Simulation summary

According to GGA-PBEsol, the (112̄0) PbSnSSe surface in R3m (thickness t = 4.2 Å) has an electron affinity of 3.39 eV.

At the GGA-PBE level, the (112̄0) hexagonal ZnS surface (thickness t = 5.7 Å) shows an electron affinity of 3.33 eV. When ZnS (phase not stated) is measured, the electron affinity is 3.8 eV.